First-principles data

rev-vdW-DF2 gives solid Ba(C11H21N2)2 (C11H21N2 has SMILES CC(=CC(C)=NC(C)C)[N-]C(C)C) (molecular crystal, SG C2/c, 2 f.u./primitive cell, hypothetical packing modeled on the Sr analog) a mean Ba-N bond length of 2.661 Å, a mean Ba-C bond length of 3.197 Å, a shortest intermolecular H-H contact of 2.14 Å, a shortest intermolecular C-C contact of 3.44 Å and a shortest intermolecular C-H contact of 2.92 Å.